Computed values

[optB88-vdW//rev-vdW-DF2] the reaction CH3C* → CH2C* + H* on Ru(10-11) (remark: not checked against measurements): ΔE_r (each adsorbed species calculated separately) = 0.12 eV